crystal & space group & case & method & result \\
\hline
ordered Ba$_{0.75}$Ca$_{0.25}$Se & P4/mmm & - & r2SCAN & hole mass (harmonic mean over directions) 0.529 m_e; shear modulus (Hill average) 24.33 GPa; Young's modulus (Hill average) 60.86 GPa; elastic constant C11 70.88 GPa; elastic constant C12 35.77 GPa \\
Ir$_5$CuAl$_4$ & P4/mmm & (001) plane strained biaxially by -1% & PBEsol & volume 13 Å³ per atom \\